First-principles data

r2SCAN predicts that the (201) surface of Fe13Ir3 (space group P4/mmm) has an E_surf of 2.7 J m-2. PET-MAD corrected by r2SCAN+rVV10, by classical dynamics predicts that K3TaF8 (space group P63mc) (element: F, temperature: 800, vacancies: 0) (remark: an upper limit) has a log₁₀ of the MD-simulated 800 K F self-diffusivity D* (defect-free lattice, DFT-corrected machine-learning potential, may be an upper limit) of -8.30 cm²/s and a log₁₀ of the 800 K F ionic conductivity σ (defect-free lattice, may be an upper limit) of -3.34 log₁₀ of S/cm. GW (G₀W₀@r2SCAN) predicts that W2Se3S (space group R3m) (start: r²SCAN) has a calculated Eg of 1.7 eV. r2SCAN gives Mg17Cd12 (space group #217) a calculated density of 4.57 g/cc, a cohesion energy of 1.45 eV atom⁻¹ and a DOS(EF) of 0.301 per eV per atom. HSE06 predicts that Mg4Ni3O8 (space group #139) has a calculated Eg of 2.7 eV. r2SCAN gives interstitial He in Hf5TiO12 (space group P1) (remark: in a cell of 18 atoms) a binding energy of a single interstitial He atom of -0.29 eV and a relaxation volume of one He interstitial of 3.3 Å³. r2SCAN+U predicts that CaNiFeO(PO4)2 (space group Pnma) has a modulus of rigidity (G) of 44 GPa and an E of 116 GPa. r2SCAN gives BaAsO3 (space group #14) a modulus of rigidity (G) of 14 GPa and an E of 37 GPa. r2SCAN gives Mg3Be4P4H2 (space group #166) a calculated smallest direct band-gap energy Eg,dir of 3.10 eV. r2SCAN predicts that a neutral vacant zinc site (Vac_Zn) in K6Li5TlBa5Zn6GeF36 (space group #8) has a ΔM_tot per vacancy of 0.00 Bohr magnetons. r2SCAN gives a (110)-oriented surface of Ac2Ni2Ga (space group #71) (NSP calculation) a work function φ of 2.3 eV. HSE06 gives Sn12Ge2IrTaO32 (space group #69) a volume of 12 Å³ per atom. r2SCAN predicts that Ga8Al7Ge2SiAs14 (space group #8) has a bulk elastic modulus of 73 GPa. r2SCAN predicts that a (041)-oriented surface of ZrSiO (space group #63) has a work function φ of 4.0 eV. HSE06 predicts that Cs2RbLuH6 (space group Amm2) has a calculated Eg of 3.2 eV. r2SCAN+rVV10 predicts that NaMo3Se3 (space group #194) has a calculated density of 5.79 g/cc, an energy relative to competing phases of 35 meV/atom, a cohesion energy of 4.60 eV atom⁻¹ and a DOS(EF) of 0.06 per eV per atom.